Within HISS, O_i near the SiO2/4H-SiC(11-20) interface (on the amorphous SiO2 side of interface 2 at 1.0 Å, 2 Si neighbours in the +2 state and 2 Si in the -2 state, Fermi level at the valence-band maximum of 4H-SiC, isolated O2 molecules as reservoir) (remark: one site in one model; not checked against measurements) is found to have a formation energy (charge 0) of -1.06 eV.
Within rev-vdW-DF2, CCHNH adsorbed on Co/Si-terminated CoSi2(110) (remark: this method missed its lab check) is found to have a formation energy (against CH4(g), NH3(g) and H2(g)) of 2.49 eV.
the Ga_Si defect near the interface of SiO2 with the polar faces of GaN (2.0 Å into the amorphous SiO2 from interface 2, the N face, (000-1), of GaN against SiO2, at a site bonded to 1 N + 3 O, Fermi level at the VBM of GaN, against α-Ga and Si) was studied in HSE06 (remark: one site in one model; a hybrid's energy for a metal is a doubtful reference; not checked against measurements), where its formation energy (charge +1) equals 3.71 eV, its formation energy (charge 0) equals 4.15 eV and its formation energy (charge -1) equals 5.29 eV.
F_O in low-density a-InGaZnO4 (4.75 g/cm³) (mean across 5 sites, defect anion's nearest neighbours 1 In and 1 Ga, Fermi level at E_c, referred to ½F2 and ½O2) was studied in HSE06 (remark: a learned potential made the glass; not checked against measurements; some of its traps are shallow in r2SCAN, and may ionise in a larger cell), where its formation energy (charge -1) equals -0.20 eV.
N_O near the a-HfO2/a-InGaZn4O7 interface (2.9 Å into the amorphous InGaZn4O7 from interface 2, at a site bonded to 1 Ga + 3 Zn, Fermi level at the VBM of amorphous InGaZn4O7, against N2 molecules and O2 molecules) was studied in HISS (remark: one site in one model; includes a wider rearrangement of the stack; not converged with the cell's size; its depth differs with its charge; not checked against measurements), where its formation energy (charge +5) equals -7.39 eV, its formation energy (charge +4) equals -6.06 eV, its formation energy (charge +3) equals -3.52 eV, its formation energy (charge +2) equals -0.41 eV and its formation energy (charge +1) equals 2.29 eV.
Ga on Si's site near the interface of Si3N4 on the polar faces of GaN (2.8 Å into the amorphous Si3N4 from interface 2, the N face, (000-1), of GaN against Si3N4, at a site bonded to 4 N, Fermi level at the VBM of GaN, against α-Ga and Si) was studied in HISS (remark: one site in one model; a hybrid's energy for a metal is a doubtful reference; not checked against measurements), where its formation energy (charge 0) equals 3.45 eV and its formation energy (charge -1) equals 4.60 eV.
Within RPBE//rev-vdW-DF2, EtCp adsorbed on Al-terminated Ni2Al3(10-11) (remark: the same calculation in rev-vdW-DF2 missed its lab check) is found to have a formation energy (against CH4(g) and H2(g)) of 7.31 eV.
SiH3SiHSiH3* on CH3-precovered Si-terminated t-WSi2(112) (4.8 CH3 per nm²) (1.24 nm² surface supercell) was studied in optB88-vdW//rev-vdW-DF2 (remark: the same calculation in rev-vdW-DF2 missed its lab check on clean surfaces; the layer rearranges into a higher form than its reference, and a lower one may exist), where its formation energy (against SiH4(g) and H2(g)) equals 0.09 eV and its change in adsorption energy from the clean surface (positive if weaker) equals 1.25 eV.
Within r2SCAN+rVV10//rev-vdW-DF2, CH3CH2C on Al-terminated D0₂₃-ZrAl3(110) (remark: the same calculation in rev-vdW-DF2 missed its lab check) is found to have a formation energy (against CH4(g) and H2(g)) of 2.73 eV.
Within r2SCAN, Sn_Ga near the a-HfO2/a-InGaZnO4 interface (1.1 Å into the amorphous InGaZnO4 from interface 1, at a site bonded to 5 O, Fermi level at the VBM of amorphous InGaZnO4, against grey Sn and α-Ga) (remark: one site in one model; a lower state of another sort isn't counted; not checked against measurements) is found to have a formation energy (charge +1) of -0.85 eV.
HCOO adsorbed on Mo(110) precovered with 1.7 C6H6 per nm² (1.75 nm² cell) was studied in RPBE//rev-vdW-DF2 (remark: the same calculation in rev-vdW-DF2 missed its lab check on clean surfaces), where its formation energy (against H2O(g), CH4(g) and H2(g)) equals 1.12 eV.
CH2CC adsorbed on η2-CuAl(001) terminated by Al and Cu (axes b < c < a) was studied in r2SCAN+rVV10//rev-vdW-DF2 (remark: the same calculation in rev-vdW-DF2 missed its lab check), where its formation energy (against CH4(g) and H2(g)) equals 4.65 eV.
CHCH2CO* on Ir(100) was studied in rev-vdW-DF2 (remark: this method missed its lab check), where its formation energy (against CH4(g), H2O(g) and H2(g)) equals 2.48 eV.
Within HISS, V_O near the a-SiO2/1L-MoS2 interface (3.5 Å from interface 2 on the amorphous SiO2 side, site bound to 2 Si, Fermi energy at the valence band edge of the MoS2 monolayer, chemical potential from molecular O2) (remark: one site in one model; not checked against measurements) is found to have a formation energy (charge 0) of 6.25 eV.
Te on Si's site near the interface of pseudomorphic Si0.75Ge0.25 on Si(001) (2.1 Å into the Si0.75Ge0.25 from interface 1, at a site bonded to 4 Si, Fermi level at the VBM of Si0.75Ge0.25, against trigonal Te and Si) was studied in HISS (remark: one site in one model; includes a wider rearrangement of the stack; not checked against measurements), where its formation energy (charge +2) equals 0.72 eV, its formation energy (charge +1) equals 1.48 eV and its formation energy (charge 0) equals 2.48 eV.
Within RPBE//rev-vdW-DF2, CHCHCCHCHC adsorbed on Pt(111) (remark: the same calculation in rev-vdW-DF2 missed its lab check) is found to have a formation energy (against CH4(g) and H2(g)) of 8.18 eV.
CHCHC adsorbed on Ru(0001) precovered with 9.8 O per nm² (1.02 nm² cell) was studied in optB88-vdW//rev-vdW-DF2 (remark: the same calculation in rev-vdW-DF2 missed its lab check on clean surfaces), where its formation energy (against CH4(g) and H2(g)) equals 3.97 eV and its change in adsorption energy from the clean surface (positive if weaker) equals 1.28 eV.
the Ga vacancy near the interface between Al2O3 and Ga-terminated GaAs(001) (0.1 Å into the GaAs from interface 1, the upper cation-terminated (001) face of GaAs against Al2O3, at a site bonded to 2 As + 3 O, Fermi level at the VBM of GaAs, against α-Ga) was studied in r2SCAN (remark: one site in one model; includes a wider rearrangement of the stack; not checked against measurements), where its formation energy (charge -1) equals 2.88 eV.
Within HISS, near-interface As vacancy in HfO2/GaAs(110) (5.0 Å into the GaAs from interface 1, the upper (110) face of GaAs against HfO2, at a site bonded to 4 Ga, Fermi level at the VBM of GaAs, against grey As) (remark: one site in one model; the defect moves or rebonds away from this site; not checked against measurements) is found to have a formation energy (charge -2) of 6.51 eV and a formation energy (charge -3) of 7.30 eV.
Mo((CH3)3CN)(N(CH3)2)2 adsorbed on Mo/Si-terminated tetragonal MoSi2(110) was studied in optB88-vdW//rev-vdW-DF2 (remark: the same calculation in rev-vdW-DF2 missed its lab check), where its formation energy (against Mo(s), CH4(g), NH3(g) and H2(g)) equals 3.94 eV.
adsorbed CH3C(C)CH on θ-CuAl2(101) with mixed Al/Cu termination was studied in optB88-vdW//rev-vdW-DF2 (remark: the same calculation in rev-vdW-DF2 missed its lab check), where its formation energy (against CH4(g) and H2(g)) equals 4.38 eV.
Within HISS, O interstitial in an amorphous In-Zn mixed oxide (In:Zn = 1:1 by moles of metal) (at a site where it rests at charge 0 as a peroxide ion, with O bonded to Zn at 1.99 Å, Zn at 2.16 Å, In at 2.21 Å, and O bonded to Zn at 2.12 Å, Zn at 2.19 Å, In at 2.30 Å, Fermi level at the conduction band minimum, against ½O2) (remark: a learned potential made the glass; not checked against measurements, and a related check on crystals missed; a single hole may be bound too weakly; one site in one model; includes a lasting rearrangement of the glass) is found to have a formation energy (charge -1) of 0.07 eV.
SiHCl2 on NiSi(111) with mixed Ni/Si termination and an iPr-amd precoverage of 1.3 per nm² (1.54 nm² cell, iPr-amd: N,N'-diisopropylacetamidinate) was studied in optB88-vdW//rev-vdW-DF2 (remark: the same calculation in rev-vdW-DF2 missed its lab check on clean surfaces), where its formation energy (against HCl(g), SiH4(g) and H2(g)) equals -2.76 eV.
Si_Ga near the a-SiO2/a-InGaZnO4 interface (0.7 Å into the amorphous InGaZnO4 from interface 2, at a site bonded to 4 O, Fermi level at the VBM of amorphous InGaZnO4, against Si and α-Ga) was studied in r2SCAN (remark: one site in one model; not checked against measurements), where its formation energy (charge +1) equals -3.56 eV.